crystal & symmetry & theory & formation energy from the elements [eV/atom] \\
\hline
Hf3Ru2Au & P4/mmm, #123 & r²SCAN & -0.70 \\